Co₂FeHf₃Pt₆ (C2/m) by HISS (remark: doubtful) => ΔH_mix relative to HfCoPt₂ (P4/mmm) and HfFePt₂ (P4/mmm) 6.427 meV per atom
CsAcSe2 (P63/mmc), -0.8% biaxial strain in the (11-20) plane by r2SCAN => elastic strain energy 0.898 meV per atom, average in-plane normal stress (+ tensile, − compressive) -0.466 GPa
C₂GaInV₄ (P-6m2) by LDA => density of electronic states g(E) within roughly 0.2 eV on either side of the Fermi level 0.602 states/eV per atom
Al₂B₅N₆P (R3m) by rev-vdW-DF2 (remark: doubtful: it includes the strain energy of another functional's geometry) => formation energy -0.87 eV atom⁻¹
BGe₂P (I-42d) by r2SCAN => formation energy -0.02 eV atom⁻¹
CSiSn₆ (P3m1), under biaxial strain of +1.5% in the (0001) plane by PBEsol => lowest zone-center optical phonon frequency (negative if imaginary) 24.26 cm⁻¹
Br₂NbO (C2) by DD-r2SCANH => calculated VBM–CBM gap 2.31 eV
Hf₂IrTi₃ (R-3m) by r2SCAN => length of lattice vector a 5.518 Å, unit cell dimension c 12.27 Å, crystal density 10.67 g/cc, mean NN distance 2.733 Å, mean interatomic distance between hafnium and its 16 nearest neighbouring atoms 3.172 Å